- Sn5Sc2O13 (space group P-1, no. 2): hybrid DFT (HSE06) formation energy per atom -2.2 eV per atom
- GaBeHgCuTe4 (space group I-4, no. 82): r2SCAN+rVV10 formation energy per atom -0.3 eV per atom
- Mo2CS2 (space group Cmcm, no. 63), no spin: DFT (r2SCAN) formation energy per atom -0.1 eV per atom
- Pd6Se (space group P4/mmm, no. 123): DFT (r2SCAN) formation energy per atom -0.1 eV per atom